Q: What does r2SCAN give for the Se_C defect in rock-salt titanium carbide (#225) (1 of 27 replaced)?
A: The density of states within about 0.4 eV of the Fermi level is 0.172 states/eV per atom.

Task: estimate the r2SCAN result for Cu substituting for Sc in rock-salt ScS (Fm-3m) (1 in 16).
Answer: density of states within about 0.4 eV of the Fermi level 0.491 states/eV per atom